Simulation summary

## clean Si(001)-2×1, strained by +3.0% in its plane, reaction Si2H6(g) → Si2H5* + H* (dissociative adsorption) at the two atoms of one dimer (bare Si and bare Si), 2.51 nm² cell
transition-state theory on r²SCAN+rVV10 results
remark: this method missed its lab check on barriers
common logarithm of the barrier-crossing frequency per free site, in s⁻¹, from the gas at 1 Torr and 400 °C: 4.6
common logarithm of the barrier-crossing frequency per free site, in s⁻¹, from the gas at 1 Torr and 600 °C: 3.9
common logarithm of the barrier-crossing frequency per free site, in s⁻¹, from the gas at 1 Torr and 800 °C: 3.5
common logarithm of the barrier-crossing frequency per free site, in s⁻¹, from the gas at 1 Torr and 1000 °C: 3.3
log10 of the rate coefficient in s⁻¹ for crossing the barrier out of the adsorbed state at 400 °C: 11.0
log10 of the rate coefficient in s⁻¹ for crossing the barrier out of the adsorbed state at 600 °C: 11.2